DFT results

1. rhombohedral ScI3 (No. 148), positive charge carriers (holes): r2SCAN with spin–orbit coupling Seebeck coefficient at 600 K (doping 1e+18 per cm³) 636 μV/K, Seebeck coefficient at 600 K (doping 1e+19 per cm³) 438 μV/K, Seebeck coefficient at 600 K (doping 1e+20 per cm³) 245 μV/K, Seebeck coefficient at 600 K (doping 1e+21 per cm³) 81 μV/K
2. 4H-Ba0.5Sr0.5MnO3, at 600 kelvin: r2SCAN+U frequency below which heat is carried (50%) 93 cm-1, frequency below which heat is carried (90%) 387 cm-1
3. SrCoP2O7 (P21/c), at 300 K: r2SCAN+U frequency below which heat is carried (50%) 57 cm-1, frequency below which heat is carried (90%) 136 cm-1
4. SnMn3N antiperovskite: r2SCAN (remark: without LO-TO splitting) top optical phonon 508 cm⁻¹
5. orthorhombic InYBa2Te5 (No. 36), electron transport: HSE06 with spin–orbit coupling highest power factor over relaxation time (300 K) 3.8 ×10¹⁰ W/(m K² s), highest power factor over relaxation time (600 K) 9.9 ×10¹⁰ W/(m K² s), highest power factor over relaxation time (900 K) 16 ×10¹⁰ W/(m K² s)
6. CdGaPS (R3m), holes: r2SCAN with spin–orbit coupling highest power factor over relaxation time (300 K) 9.6 ×10¹⁰ W/(m K² s), highest power factor over relaxation time (600 K) 27 ×10¹⁰ W/(m K² s), highest power factor over relaxation time (900 K) 55 ×10¹⁰ W/(m K² s)
7. Cd2P3Cl (C2/c): r2SCAN highest phonon frequency 470 cm-1, mean phonon frequency 208 cm-1, Debye temperature of the mean phonon frequency 400 K, widest phonon gap 76 cm-1, zero point energy 38.7 meV/atom, isochoric specific heat at 298 K 0.379 J/(g K)
8. alpha-V2Zn3O8, positive charge carriers (holes): HSE06 with spin–orbit coupling highest power factor over relaxation time (300 K) 8.2 ×10¹⁰ W/(m K² s), highest power factor over relaxation time (600 K) 20 ×10¹⁰ W/(m K² s), highest power factor over relaxation time (900 K) 28 ×10¹⁰ W/(m K² s)
9. alpha-Mo3Gd2O12: HSE06 electronic permittivity 3.88, refractive index 1.97, birefringence 0.049, reflectance below the gap 0.107, electronic polarisability 27.3 Å³ per formula unit [experimental value: Mo3Gd2O12 (orthorhombic, Pba2): refractive index = 1.8146 (single crystal, at 1064.2 nm, middle principal value)]
10. BI3 (P63/m): r2SCAN+rVV10 rms displacement along one axis at 298 K (B) 0.174 Å, rms displacement along one axis at 298 K (I) 0.204 Å
11. KErO2 (R-3m): r2SCAN rms displacement along one axis at 0 K (K) 0.056 Å, rms displacement along one axis at 0 K (Er) 0.030 Å, rms displacement along one axis at 0 K (O) 0.056 Å
12. monoclinic ZrTeO5 (No. 15), positive charge carriers (holes): HSE06 with spin–orbit coupling Seebeck coefficient at 300 K (doping 1e+18 per cm³) 591 μV/K, Seebeck coefficient at 300 K (doping 1e+19 per cm³) 393 μV/K, Seebeck coefficient at 300 K (doping 1e+20 per cm³) 204 μV/K, Seebeck coefficient at 300 K (doping 1e+21 per cm³) 64 μV/K
13. NdCrOSe2 (C2/m): r2SCAN mean phonon frequency (Nd) 123 cm-1, mean phonon frequency (Cr) 232 cm-1, mean phonon frequency (O) 404 cm-1, mean phonon frequency (Se) 155 cm-1
14. triclinic V2S3 (No. 2), at 300 kelvin: r2SCAN cubic forces at classical thermal displacements percent of harmonic 18, four phonon percent of heat carrying phonons scattering 27
15. trigonal TiCs2F6 (No. 164): r2SCAN vibrational free energy (50 K) 42 meV/atom, vibrational free energy (100 K) 38 meV/atom, vibrational free energy (200 K) 18 meV/atom, vibrational free energy (298 K) -11 meV/atom, vibrational free energy (600 K) -141 meV/atom, vibrational free energy (1000 K) -370 meV/atom
16. tetragonal Pt3PrB (No. 99): r2SCAN (remark: without LO-TO splitting) top optical phonon 562 cm⁻¹